Computed values

## TaCl5 adsorbed on the Si-terminated TaSi2(10-12) surface precovered with 11.8 Si atoms/nm², 1.53 nm² cell
rev-vdW-DF2 results
remark: a ligand has nearly left the adsorbed molecule
shortest Ta–Si bond length between adsorbate and surface: 2.73 Å
shortest Cl–Si bond length between adsorbate and surface: 2.17 Å
longest intra-adsorbate Ta-Cl bond length: 2.86 Å